{"compound": "Mg5SSeTe3", "space_group": "R3m", "method": "evGW0@r2SCAN", "computed lowest direct band-gap energy E_dir [eV]": 3.236}
{"compound": "Y5ScC4", "space_group": "C2/m, monoclinic", "method": "r2SCAN", "theoretical density [g/cm³]": 4.373, "mean nearest-neighbour distance [angstrom]": 2.398, "a-axis lattice constant [angstrom]": 19.35, "b lattice parameter [angstrom]": 3.580, "unit-cell edge length c [angstrom]": 6.214, "∠(a, c) of the conventional cell [deg]": 108.5}